Calculated properties

Within LDA, a Ti atom occupying a Nb lattice site in NbTa₂C₃ [P3̄m1, No. 164] (1 in 4) (remark: doubtful: it includes the strain energy of another functional's geometry) is found to have a ΔE_sub of -0.84 eV.

D019 GaTi₃ [P6₃/mmc, No. 194] was studied in PBEsol, where its E_f equals -0.36 eV atom⁻¹.

Hf2Zr3CN4 [R-3m] was studied in r2SCAN, where its lattice parameter a equals 3.241 angstrom and its lattice constant c equals 39.68 angstrom.

Within PBEsol, the (010) surface of Rh2Sn [Pnma] (6.3 Å film) is found to have a DOS within ~0.2 eV of EF of 1.047 states/eV per atom.